Calculated properties

1. VF₅ in P2₁, monoclinic, nonmagnetic calculation: r2SCAN+U+rVV10 formation energy -2.77 eV per atom [expt.: VF5 (orthorhombic, Pnma): formation enthalpy -1481 kJ/mol]
2. ordered CrMn₂Ge₀.₅Si₀.₅C in Amm2, orthorhombic: r²SCAN volume 11.6 Å³ per atom
3. Gd2Cr3S12 in P-1: r²SCAN formation energy -1.02 eV per atom
4. ordered W₀.₅Mo₀.₅OCl₂ in C2/m, monoclinic: r2SCAN+U+rVV10 volume 20.1 Å³ per atom
5. Mn2Co in I4/mmm: r²SCAN density 7.45 g/cm³, cohesive energy 3.96 eV/atom, states at Fermi level 0.151 per eV per atom
6. AlNi₂BiO₆ in P1̄, triclinic: r2SCAN+U+rVV10 volume 11.0 Å³ per atom
7. Cr₃Si₄O₁₂ in P2₁, monoclinic: r2SCAN+U+rVV10 formation energy -2.73 eV per atom
8. Co2FeAl in Fm-3m, (210) surface: r²SCAN work function 4.31 eV
9. SrY2ZnO5 in P21/m: r²SCAN formation energy -3.09 eV per atom
10. Cs9MgI11 in P63: r²SCAN volume 58.7 Å³ per atom
11. NiB₈ in Imma, orthorhombic: r²SCAN density 3.60 g/cm³, energy above competing phases 50 meV/atom, cohesive energy 6.03 eV/atom, states at Fermi level 0.08 per eV per atom
12. SnCoGe in P4/nmm, tetragonal: r²SCAN density 8.14 g/cm³, energy above competing phases 136 meV/atom, cohesive energy 3.89 eV/atom, states at Fermi level 0.56 per eV per atom
13. LaAu3Zn5 in Pnma: r²SCAN volume 18.3 Å³ per atom
14. FeCuLu₂O₅ in Pmn2₁, orthorhombic: r2SCAN+U gain of a spin spiral over the lowest collinear order 6.3 meV per magnetic atom, period of the spin spiral 12 Å, angle from collinear of the spiral's nearest spins that turn 81 °, twist of the spin spiral 288 ° per nm
15. Sn₂ZrSe₆ in I4/mmm, tetragonal: r2SCAN+rVV10 density 5.92 g/cm³, energy above competing phases 259 meV/atom, cohesive energy 3.80 eV/atom, states at Fermi level 0.34 per eV per atom
16. LiTi2WN5 in Cmc21, no spin: r²SCAN volume 10.6 Å³ per atom
17. CuP₂O₆ in C2/c, monoclinic: r²SCAN density 3.42 g/cm³, energy above competing phases -27 meV/atom, cohesive energy 5.05 eV/atom
18. Pt₂Se in P2₁/m, monoclinic: r2SCAN+rVV10 (remark: the magnetic order is undecided) largest atomic moment 0.24 μB, magnetisation 0.03 T, size of the spin polarisation at Fermi level 6 %, lead of parallel spins over the best other order 0.0 meV per magnetic atom
19. spinel Cr₄InAgS₈: r²SCAN calculated band gap 0.72 eV
20. Mg₃Ca₄H₁₄ in P6̄2m, hexagonal, (112̄0) slab: r²SCAN surface energy 0.70 J/m²
21. Zr₂NiO₅ in Cmmm, orthorhombic: r2SCAN+U volume 13.1 Å³ per atom
22. Au₃V₂P₃ in Pmmn, orthorhombic: r2SCAN+rVV10 (remark: the magnetic order is undecided) net magnetic moment 0.12 μB per atom
23. VHfAlO₆ in P312, trigonal: r²SCAN net magnetic moment 0.00 μB per atom
24. CoGeS3 in I41/amd: HSE calculated band gap 0.00 eV